crystal & space group & system & functional & remark & result \\
\hline
an extra Ni atom in organosilicate glass (SiCOH) with two methyl groups to three Si & - & charge -1, mean over cells' lowest sites & DFT-r2SCAN & this method missed its lab check; the glass is a bond-switching model & d$_{NN}$ of Ni 1.68 Å \\
hexagonal SiC & P6$_3$mc & Ni_Si at a 90° Si-core Shockley partial on the (0001) basal plane, 4H polytype, Burgers vector 1/3⟨1-100⟩, line along ⟨11-20⟩, glide plane (0001), core structure: glide set, with the double-period reconstruction, one defect per 12.3 Å of line & DFT-r2SCAN & - & d$_{NN}$(Ni) at the dislocation core, q = -1 1.88 Å; Löwdin charge on Ni at the dislocation core in charge state -1 0.83 e; local magnetic moment of Ni at the dislocation core, charge state -1 (Hirshfeld partitioning) 0.66 μB; distance from the dislocation core center to the most stable site, q = -1 0.6 Å; Voronoi excess volume, before segregation, of its most favourable core site at charge -1 11.0 % \\
cubic Mo & Im$\bar{3}$m & substitutional Ni (Mo site) at the 1/2⟨111⟩ dislocation of edge character, Burgers vector 1/2⟨111⟩, line along ⟨112⟩, glide plane (110), one defect per 7.7 Å of line & DFT-PBEsol & - & Ni nearest-neighbour distance in bulk 2.71 Å; Löwdin charge of Ni in the bulk 0.43 e \\
Al & Fm-3m & Ni on Al's site at the 1/2⟨110⟩ edge dislocation, Burgers vector 1/2⟨110⟩, line along ⟨112⟩, glide plane (111), one defect per 9.8 Å of line & DFT-PBEsol & - & Ni nearest-neighbour distance in bulk 2.75 Å; Löwdin charge of Ni in the bulk 0.61 e \\
GaN & P63mc & Ni on Ga's site at the threading screw (c-type) dislocation, Burgers vector [0001], line along [0001], lowest core structure found, one defect per 10.4 Å of line & DFT-r2SCAN & - & d$_{NN}$(Ni) at the dislocation core, q = 0 1.86 Å; Löwdin charge on Ni at the dislocation core in charge state 0 0.88 e; local magnetic moment of Ni at the dislocation core, charge state 0 (Hirshfeld partitioning) 0.67 μB; distance from the dislocation core center to the most stable site, q = 0 1.1 Å; Voronoi excess volume, before segregation, of its most favourable core site at charge 0 9.0 % \\
cubic gallium arsenide (GaAs) & F$\bar{4}$3m & interstitial Ni at the core of the 30° Shockley partial dislocation with As core atoms, Burgers vector 1/6⟨112⟩, line along ⟨110⟩, glide plane (111), core structure: glide set, with its core atoms paired along the line, one defect per 16.0 Å of line & DFT-r2SCAN & - & nearest-neighbour distance of Ni in the bulk, charge state 0 2.39 Å; q_Löwdin(Ni), bulk, defect charge 0 0.48 e; relaxation volume in the bulk, charge state 0 7.4 Å^3 \\
Cu & Fm-3m & Ni on Cu's site at the 1/2⟨110⟩ edge dislocation, Burgers vector 1/2⟨110⟩, line along ⟨112⟩, glide plane (111), one defect per 8.7 Å of line & DFT-PBEsol & - & Ni nearest-neighbour distance in bulk 2.5 Å; Löwdin charge of Ni in the bulk 0.01 e \\
Ge & Fd-3m & Ni on Ge's site at the 90° Shockley partial, Burgers vector 1/6⟨112⟩, line along ⟨110⟩, glide plane (111), core structure: glide set, with the double-period reconstruction, one defect per 16.1 Å of line & DFT-r2SCAN & - & nearest-neighbour distance of Ni in the bulk, charge state -1 2.3 Å; q_Löwdin(Ni), bulk, defect charge -1 0.66 e; Hirshfeld-projected atomic moment of nickel in the bulk for defect charge -1 1.02 μB \\
Ni dissolved interstitially in amorphous silicon nitride SiN:H with 20% H & - & charge -1, mean over cells' lowest sites & DFT-r2SCAN & this method missed its lab check; the glass is a bond-switching model; the guest binds to a flaw of the glass in some cells & d$_{NN}$ of Ni 1.54 Å \\